Computed values

Calculations on Al6Si5 (R-3c) (at 15 GPa) with SCAN yield a mean electron mass of 0.22 m_e. With HISS, we obtain for C7H5NS5 (P-1) (-1.5% uniaxial strain along [100]) a mean electron mass of 1.59 m_e. With DFT-r2SCAN, we obtain for FeSbTe (P2_1/c, #14) (+2.25% strain applied along the [100] axis) (remark: doubtful) a mean electron mass of 1.49 m_e. With DFT-PBEsol, we obtain for TiSi2O6 (C2, #5) (+3.6% axial strain along [010] at fixed cross-section) (remark: doubtful) a mean electron mass of 3.31 m_e. Calculations on Cu2Ga2Se2TeS (P1, #1) with DFT-PBEsol yield a mean electron mass of 0.05 m_e. Calculations on TlSbF6 (R-3) (on the lattice of TlUF6) with DFT-PBEsol yield a mean electron mass of 1.00 m_e. With sX-LDA, we obtain for Ca3Mg6BiSb2As3 (P31m, #157) a mean electron mass of 0.13 m_e. With DFT-r2SCAN, we obtain for MgCd2Zn2O5 (Cc, #9) a mean electron mass of 0.18 m_e. Calculations on MgCd5Se3Te3 (Pm, #6) with DFT-r2SCAN yield a mean electron mass of 0.12 m_e. Calculations on C6H9N3S2 (P2_1, #4) (ε_biax = -2.4% in the (001) plane) with rVV10 (remark: doubtful: the cell isn't fully relaxed) yield a mean electron mass of 2.10 m_e. With GLLB-SC, we obtain for Hg4SnTe4Se (Cm, #8) a mean electron mass of 0.15 m_e. With MVS, we obtain for cubic Ba2BiTaO6 (Fm-3m, #225) a mean electron mass of 0.87 m_e. Calculations on zinc telluride (P6_422, #181) (ε_biax = -2% in the (10-10) plane) with DFT-r2SCAN yield a mean electron mass of 0.09 m_e. When unstrained ZnTe (phase not stated) is measured, the electron mass is 0.124 m_e (1.5 K, polaron mass). Calculations on CsHI2 (I4/mcm, #140) (-1.5% strain applied along the [100] axis) with DFT-HSE06 yield a mean electron mass of 0.66 m_e. Calculations on C7H5Br2NO2 (P-1, #2) (+2% axial strain along [010] at fixed cross-section) with r2SCAN+rVV10 (remark: doubtful) yield a mean electron mass of 5.62 m_e. With TASK, we obtain for SrY2Te4 (P2/m, #10) a mean electron mass of 0.43 m_e. Calculations on aluminum monoxide (Imm2, #44) (ε_biax = -2% in the (010) plane) with DFT-HSE06 (remark: doubtful) yield a mean electron mass of 0.64 m_e. Calculations on CH4N2Se (P4/nmm) with HSE06+D3 yield a mean electron mass of 0.73 m_e. Calculations on Cs2PbCl2At2 (I4/mmm, #139) with SCAN yield a mean electron mass of 0.33 m_e. With DFT (LDA), we obtain for 2H delafossite YCuO2 a mean electron mass of 0.70 m_e. Calculations on Cu2Ga4S6IBr (P1, #1) (at a pressure of 4.5 GPa) with DFT-r2SCAN (remark: doubtful) yield a mean electron mass of 0.29 m_e. Calculations on SrGaSiH (P3m1) (-2.4% biaxial strain in the (10-10) plane) with DFT-r2SCAN yield a mean electron mass of 0.28 m_e. With DFT-r2SCAN, we obtain for SrZrIrAl (F-43m, #216) a mean electron mass of 0.26 m_e. With DFT-r2SCAN, we obtain for aluminum titanate (Pnnm, #58) (at a pressure of 20 GPa) a mean electron mass of 2.02 m_e.